Calculated properties

vacancy-ordered double perovskite Cs2PtI6
functional: GLLB-SC
calculated difference between the direct and fundamental band gaps (GLLB-SC): 0.03 eV

K3Ag3As2 (R-3m)
functional: GLLB-SC
calculated difference between the direct and fundamental band gaps (GLLB-SC): 0.00 eV

BaMgTiTe4 (I-4)
functional: GLLB-SC
calculated difference between the direct and fundamental band gaps (GLLB-SC): 0.00 eV

Ti3Pt4Sb4 (I-42m)
functional: GLLB-SC
calculated difference between the direct and fundamental band gaps (GLLB-SC): 0.27 eV

beta-NaFeO2-type LiGaSe2
functional: GLLB-SC
calculated difference between the direct and fundamental band gaps (GLLB-SC): 0.00 eV

Mg2SnGeP4 (I-4)
functional: GLLB-SC
calculated difference between the direct and fundamental band gaps (GLLB-SC): 0.07 eV